DFT results

1. F-43m GaAs with [Zr_Ga] = 1.4×10²¹ cm⁻³ (6.25% of Ga sites), periodic array of neutral dopants, at the undoped r2SCAN lattice, no spin-orbit coupling: TASK on r2SCAN geometries (remark: not checked against measurements) computed change in the gap between the host-like VBM and CBM on doping 0.338 eV
2. SiH3I(a) → SiH3(a) + I(a) on CoSi2(110)-Co/Si: RPBE//rev-vdW-DF2 (remark: not checked against measurements) ΔrE for separately adsorbed species -0.43 eV
3. reaction Cu(Me-amd)* + H* → Cu* + HMe-amd* on Al/Cu-terminated η2-CuAl(001) (axes b < c < a), HMe-amd: N,N'-dimethylacetamidine, Me-amd: N,N'-dimethylacetamidinate: RPBE//rev-vdW-DF2 (remark: this method puts whole depositions too far uphill) ΔrE for separately adsorbed species 0.16 eV
4. boron nitride (BN) [P6_3mc, no. 186], wurtzite structure, in tension along [2-1-10], other stresses relaxed: r²SCAN (remark: on a k-mesh that may miss the band edges) computed energy gap Eg at tensile strain ε = 0% 5.72 eV, computed energy gap Eg at tensile strain ε = 1% 5.71 eV, computed energy gap Eg at tensile strain ε = 2.5% 5.71 eV, computed energy gap Eg at tensile strain ε = 5% 5.70 eV, computed energy gap Eg at tensile strain ε = 7.5% 5.14 eV, computed energy gap Eg at tensile strain ε = 10% 4.61 eV
5. cleavage of the Ge–O bond by H3PO4 in water for the Ge(OGeH3)(OH)2-OGeH3 cluster model of GeO2, 3 further explicit waters, etchant at 1 mol/L, associative path: B3LYP-D4/C-PCM (remark: this method missed its lab check) free-energy increase ΔG at 25 °C between the two states identified by ωB97M-V as setting the barrier 21.8 kJ mol⁻¹
6. diffusion of the pair of substitutional S and a vacancy on Al sites along the coincidence interface of Al3Sc(111) with Ti-terminated TiN(111), matched at 1:4 surface cells, rotated by 0°, TiN strained by -3.4% and -3.4%: r²SCAN (remark: this method missed its lab check; an idealized interface) defect formation energy at the boundary minus that of the same defect in bulk Al3Sc -0.47 eV
7. a-In–Ga–Zn–O with cation ratio In:Ga:Zn = 5:1:3, O atom (bonded to 1 In and 2 Ga at 1.86 to 2.17 Å), defect-free, quenched sample 6: r2SCAN with semicore states (remark: such values missed their lab check; a learned potential made the glass) nuclear quadrupole coupling constant C_Q of ¹⁷O 6.23 MHz
8. AlCl2(H2O)–NH2 + H3O⁺(aq) (Al–N acid hydrolysis, AlN cluster model), 3 further explicit waters, etchant at 1 mol/L, hydrolysis: r2SCAN-D4/SMD//B3LYP-D4 (remark: this method missed its lab check; includes the metal's uptake of water; the metal may hold too few waters) ΔGRC relative to isolated reactants (T = 25 °C) -17.1 kJ mol⁻¹, relative free energy of the transition state with respect to the separated reactants, Al-N scission and H transfer at 25 °C 40.5 kJ mol⁻¹, relative Gibbs energy of the post-reaction complex (25 °C, separated reactants as zero) -22.4 kJ mol⁻¹